DFT results

## initially unpassivated 4H-SiC(11-20) with 7.5 nm⁻² adsorbed H, lateral cell area of 1.07 nm²
r²SCAN+rVV10 results
remark: from a provisional projection
avg. ICOHP (Si–C back bonds, intact), before modification, surface Si binding 1 added H: -8.50 eV
ICOHP_avg,after of retained Si–C back bonds for surface Si coordinated by 1 added H: -7.03 eV